Simulation summary

formula & space group & case & theory & remark & result \\
\hline
KSrHgP & F$\bar{4}$3m & - & WC & - & hole conductivity effective mass (directional harmonic mean) 0.231 mₑ \\
CaMgSe2 & P4/mmm & - & r2SCAN & - & hole conductivity effective mass (directional harmonic mean) 0.383 mₑ \\
ordered Al$_{1.5}$Ga$_{2.5}$CO$_4$ & P1 & - & r2SCAN & doubtful & hole conductivity effective mass (directional harmonic mean) 6.740 mₑ \\
AlNbO$_4$ & P2$_1$2$_1$2 & - & PBEsol & - & hole conductivity effective mass (directional harmonic mean) 1.513 mₑ; Hill-averaged shear modulus G$_H$ 103.5 GPa; modulus of elasticity (Hill average) 266.8 GPa; ν$_H$ 0.289; longitudinal wave speed c$_L$ in a polycrystal 8.345 km s⁻¹ \\
LuGe$_2$NbO$_8$ & I$\bar{4}$ & - & rMS-RPBEl & doubtful & hole conductivity effective mass (directional harmonic mean) 1.576 mₑ \\
Al$_2$CO & P$\bar{4}$m2 & - & PBEsol & - & hole conductivity effective mass (directional harmonic mean) 0.691 mₑ; Hill-averaged shear modulus G$_H$ 92.04 GPa; modulus of elasticity (Hill average) 230.7 GPa; elastic stiffness c11 325.6 GPa; elastic stiffness c12 78.83 GPa \\
Cd$_2$Mg$_5$O$_7$ & R3m & - & mTASK & - & hole conductivity effective mass (directional harmonic mean) 1.376 mₑ \\
MgTlSbCl$_6$ & P312 & - & PBEsol & - & hole conductivity effective mass (directional harmonic mean) 1.871 mₑ; Hill-averaged shear modulus G$_H$ 6.51 GPa; modulus of elasticity (Hill average) 17.51 GPa; elastic stiffness c11 36.19 GPa; elastic stiffness c12 22.63 GPa \\
Mg3HgSe4 & R-3m & - & r2SCAN & - & hole conductivity effective mass (directional harmonic mean) 0.513 mₑ \\
ordered Ga$_{1.5}$Al$_{0.5}$NP & Cm & - & SCAN & doubtful & hole conductivity effective mass (directional harmonic mean) 0.394 mₑ \\
Rh$_3$P$_3$ICl$_5$ & P31m & - & LDA & doubtful & hole conductivity effective mass (directional harmonic mean) 1.028 mₑ \\
Li6SbAs & P4/nmm & 2 + 2 superlattice & PBEsol & - & hole conductivity effective mass (directional harmonic mean) 0.309 mₑ; Hill-averaged shear modulus G$_H$ 29.77 GPa; modulus of elasticity (Hill average) 70.40 GPa; ν$_H$ 0.182; longitudinal wave speed c$_L$ in a polycrystal 4.945 km s⁻¹; S-wave velocity of the polycrystalline material 3.083 km s⁻¹ \\
InGa$_2$P$_2$As & I$\bar{4}$m2 & - & BEEF-vdW & - & hole conductivity effective mass (directional harmonic mean) 0.101 mₑ; Hill-averaged shear modulus G$_H$ 39.04 GPa; modulus of elasticity (Hill average) 97.14 GPa; elastic stiffness c11 122.6 GPa; elastic stiffness c12 21.18 GPa \\
Ag$_3$C$_3$N$_3$Te$_2$S & Cm & - & PBEsol & doubtful: it relaxed to a cell whose proportions differ from the given one's by over 8% & hole conductivity effective mass (directional harmonic mean) 0.464 mₑ; Hill-averaged shear modulus G$_H$ 7.42 GPa; modulus of elasticity (Hill average) 20.47 GPa; highest Γ-point phonon frequency of the simulation cell 2158 1/cm; formation energy referenced to the R3m phases of AgCNS and AgCNTe 3.639 meV per atom; ν$_H$ 0.380 \\
Ba2SiS4 & P21/m & - & PBEsol & doubtful & hole conductivity effective mass (directional harmonic mean) 0.656 mₑ \\
Fr$_2$Tl$_3$InCl$_6$ & Amm2 & - & optB88-vdW & - & hole conductivity effective mass (directional harmonic mean) 0.730 mₑ \\